Calculated properties

formula; case; theory; remark; result
tungsten substituting for zinc together with added hydrogen near the amorphous Al₂O₃/amorphous InGaZn₄O₇ interface; 0.0 angstroms inside the Al₂O₃ (amorphous) from interface 1; r2SCAN; "one site in one model; one charge is only metastable; the glass itself may hold the carrier; the passivant doesn't stay bonded at the defect; includes a wider rearrangement of the stack; its depth differs with its charge; the same calculation in HSE06 missed its lab check"; thermodynamic transition level ε(+3/+2) relative to the valence band maximum of amorphous InGaZn₄O₇ 1.64 eV
C on O's site with added H near the interface of amorphous HfO2 on amorphous InGaZn4O7; 0.2 Å into the amorphous HfO2 from interface 1; HSE06; "one site in one model; one charge is only metastable; the glass itself may hold the carrier; the passivant doesn't stay bonded at the defect; includes a wider rearrangement of the stack; its depth differs with its charge; this method missed its lab check"; thermodynamic transition level ε(+1/-1) relative to the valence band maximum of amorphous InGaZn₄O₇ 3.07 eV